Within r2SCAN, tetragonal NiK3O2 (P42/mnm) is found to have a distance between the nearest nickel and oxygen atoms of 1.75 angstrom and a distance between the nearest potassium and oxygen atoms of 2.52 angstrom.
Within r2SCAN, orthorhombic LiAlSiO4·H2O (Pna21) is found to have a distance between the nearest hydrogen and oxygen atoms of 0.97 angstrom, a distance between the nearest silicon and oxygen atoms of 1.62 angstrom, a distance between the nearest aluminum and oxygen atoms of 1.74 angstrom and a distance between the nearest lithium and oxygen atoms of 1.92 angstrom.
Within r2SCAN, ZrIrPdCu (Pmmm) is found to have a distance between the nearest palladium and copper atoms of 2.71 angstrom and a distance between the nearest zirconium and iridium atoms of 2.71 angstrom.
Within r2SCAN+rVV10, Tl2CeAcSe4 (P2/m) is found to have a distance between the nearest cerium and selenium atoms of 3.00 angstrom, a distance between the nearest actinium and selenium atoms of 3.09 angstrom and a distance between the nearest thallium and selenium atoms of 3.30 angstrom.
Within r2SCAN, tetragonal GaCrV2 (P42/mmc) is found to have a shortest V–V distance of 2.33 angstrom, a shortest Cr–Cr distance of 2.42 angstrom and a distance between the nearest vanadium and gallium atoms of 2.67 angstrom.
Within r2SCAN+rVV10, monoclinic YTlGeTe3 (P21/m) is found to have a distance between the nearest germanium and tellurium atoms of 2.69 angstrom, a distance between the nearest yttrium and tellurium atoms of 3.05 angstrom and a distance between the nearest thallium and tellurium atoms of 3.38 angstrom.
Ta7Mo (Pmmm) was studied in r2SCAN, where its distance between the nearest tantalum and molybdenum atoms equals 2.76 angstrom and its shortest Ta–Ta distance equals 2.81 angstrom.
monoclinic Ta5ZrC6 (C2/m) was studied in r2SCAN, where its distance between the nearest tantalum and carbon atoms equals 2.21 angstrom and its distance between the nearest zirconium and carbon atoms equals 2.28 angstrom.
Within r2SCAN, tetragonal PdSrBN (P4/nmm) is found to have a distance between the nearest boron and nitrogen atoms of 1.36 angstrom, a distance between the nearest palladium and boron atoms of 2.31 angstrom and a distance between the nearest strontium and nitrogen atoms of 2.62 angstrom.
orthorhombic Ag5CuLa6 (Cmmm) was studied in r2SCAN, where its distance between the nearest lanthanum and copper atoms equals 3.20 angstrom and its distance between the nearest lanthanum and silver atoms equals 3.23 angstrom.
Within r2SCAN, V3Ru (Immm) is found to have a distance between the nearest vanadium and ruthenium atoms of 2.56 angstrom and a shortest V–V distance of 2.56 angstrom.
Within r2SCAN, Ni9Al3C (P4/mmm) is found to have a distance between the nearest nickel and carbon atoms of 1.84 angstrom, a distance between the nearest nickel and aluminum atoms of 2.44 angstrom and a shortest Ni–Ni distance of 2.47 angstrom.
Within r2SCAN+rVV10, Tl2BiGaI6 (R3) is found to have a distance between the nearest bismuth and iodine atoms of 3.08 angstrom, a distance between the nearest gallium and iodine atoms of 3.10 angstrom and a distance between the nearest thallium and iodine atoms of 3.51 angstrom.
rhombohedral Cr3MnTl3Se8 (R-3m) was studied in r2SCAN, where its distance between the nearest chromium and selenium atoms equals 2.55 angstrom, its distance between the nearest manganese and selenium atoms equals 2.55 angstrom and its distance between the nearest thallium and selenium atoms equals 3.26 angstrom.
Within r2SCAN, PbGaF5 (C2/c) is found to have a distance between the nearest gallium and fluorine atoms of 1.84 angstrom and a distance between the nearest lead and fluorine atoms of 2.40 angstrom.
trigonal PaGaNaCl6 (P-31c) was studied in r2SCAN+rVV10, where its distance between the nearest protactinium and chlorine atoms equals 2.65 angstrom, its distance between the nearest sodium and chlorine atoms equals 2.77 angstrom and its distance between the nearest gallium and chlorine atoms equals 2.97 angstrom.
Within r2SCAN, hexagonal Ce2HS2F (P-6m2) is found to have a distance between the nearest cerium and fluorine atoms of 2.35 angstrom, a distance between the nearest cerium and hydrogen atoms of 2.35 angstrom and a distance between the nearest cerium and sulfur atoms of 3.00 angstrom.
orthorhombic CoCdBr4 (C2221) was studied in r2SCAN+U+rVV10, where its distance between the nearest cobalt and bromine atoms equals 2.42 angstrom and its distance between the nearest cadmium and bromine atoms equals 2.59 angstrom.
Within r2SCAN, Sc2IrPd (P4/mmm) is found to have a distance between the nearest scandium and iridium atoms of 2.79 angstrom and a distance between the nearest scandium and palladium atoms of 2.85 angstrom.
cubic ErNaCs2Cl6 (Fm-3m) was studied in r2SCAN+rVV10, where its distance between the nearest erbium and chlorine atoms equals 2.59 angstrom, its distance between the nearest sodium and chlorine atoms equals 2.71 angstrom and its distance between the nearest cesium and chlorine atoms equals 3.74 angstrom.
Within r2SCAN, hexagonal Ni3Mn3As2P (P-62m) is found to have a distance between the nearest nickel and phosphorus atoms of 2.34 angstrom, a distance between the nearest nickel and arsenic atoms of 2.37 angstrom and a distance between the nearest manganese and phosphorus atoms of 2.45 angstrom.
Within r2SCAN, Ta2NiPd9 (P4/mmm) is found to have a distance between the nearest tantalum and palladium atoms of 2.66 angstrom, a shortest Pd–Pd distance of 2.74 angstrom and a distance between the nearest nickel and palladium atoms of 2.77 angstrom.
orthorhombic In5Pd6Mn (Cmmm) was studied in r2SCAN, where its distance between the nearest palladium and indium atoms equals 2.76 angstrom and its distance between the nearest manganese and palladium atoms equals 2.78 angstrom.
Within r2SCAN, orthorhombic Al4GaAg3 (Pmn21) is found to have a distance between the nearest silver and aluminum atoms of 2.62 angstrom and a distance between the nearest gallium and aluminum atoms of 2.72 angstrom.
Within r2SCAN, rhombohedral NaCa3C4O12 (R32) is found to have a distance between the nearest carbon and oxygen atoms of 1.28 angstrom, a distance between the nearest calcium and oxygen atoms of 2.31 angstrom and a distance between the nearest sodium and oxygen atoms of 2.56 angstrom.
rhombohedral Y3Li4SbS8 (R-3m) was studied in r2SCAN, where its distance between the nearest lithium and sulfur atoms equals 2.73 angstrom, its distance between the nearest yttrium and sulfur atoms equals 2.73 angstrom and its distance between the nearest antimony and sulfur atoms equals 2.74 angstrom.
orthorhombic CrCeB4 (Pbam) was studied in r2SCAN, where its shortest B–B distance equals 1.71 angstrom, its distance between the nearest chromium and boron atoms equals 2.31 angstrom and its distance between the nearest cerium and boron atoms equals 2.68 angstrom.
Within r2SCAN, orthorhombic TlRu2Th2 (Cmmm) is found to have a distance between the nearest ruthenium and thallium atoms of 2.78 angstrom and a distance between the nearest thorium and ruthenium atoms of 2.79 angstrom.
monoclinic Bi3Ga2Au4 (C2/m) was studied in r2SCAN, where its distance between the nearest gold and gallium atoms equals 2.53 angstrom and its distance between the nearest gold and bismuth atoms equals 2.84 angstrom.
Within r2SCAN+rVV10, triclinic PdRbHBr6 (P-1) is found to have a distance between the nearest hydrogen and bromine atoms of 1.71 angstrom, a distance between the nearest palladium and bromine atoms of 2.48 angstrom and a distance between the nearest rubidium and bromine atoms of 3.55 angstrom.
Ta6S (P-1) was studied in r2SCAN, where its distance between the nearest tantalum and sulfur atoms equals 2.44 angstrom and its shortest Ta–Ta distance equals 2.62 angstrom.
Ag7Ga5 (C2/m) was studied in r2SCAN, where its distance between the nearest silver and gallium atoms equals 2.72 angstrom.